Computed values

MgMoN2 in P63mc by DFT (r2SCAN) → density ρ 5.694 g cm⁻³, mean nearest-neighbour distance 2.025 angstrom, unit-cell parameter a 2.940 angstrom, lattice parameter c 11.55 angstrom, average distance from the Mg site to its 4 nearest neighbors 2.073 angstrom
SnHfSe2Te2 in P3m1, no. 156, P = 3 GPa by MS2 → density of states within about 0.4 eV of the Fermi energy 0.260 states/eV per atom
Cs4AuH3 in Fmmm, Fmmm order by TPSSh (remark: doubtful: it includes the strain energy of another functional's geometry) → configurational energy (Pmmm ordering taken as zero) 1.899 meV per atom
NiPdTa2Si4 in Pm, no. 6 by PET-OMat-S (machine-learned potential) → ΔHf -0.34 eV/atom
GaBN2 in P-4m2, no. 115 by HSE06+BSE → refractive index at 589 nm including excitonic effects 2.390
AlKSe2O8 in P-3m1, no. 164, P = 8 GPa by DFT-PBEsol (remark: doubtful) → hole effective mass mh* harmonically averaged over directions 2.504 m_e
Al2PbS4 in I422, no. 97 by vdW-DF2 (remark: without LO-TO splitting) → ω_max(Γ) 476 1/cm
Hg4CdZnS2Se4 in Cm, no. 8, (100) biaxial strain, ε∥ = +4.5%, ε⊥ = 0 by hybrid DFT (HSE06) → calculated direct gap Eg,dir 0.413 eV